DFT results

formula & symmetry & functional & calculated bandgap [eV] \\
\hline
K4BaBi2 & R3m & HSE06 & 0.85 \\
AuCrS2 & R-3m, No. 166 & HSE06 & 1.81 \\
BaSr2GeBr2 & P-3m1 & r2SCAN+rVV10 & 0.62 \\
gallium(I) tetrachloroaluminate (GaAlCl4) & I41/a, No. 88 & HSE06 & 5.26 \\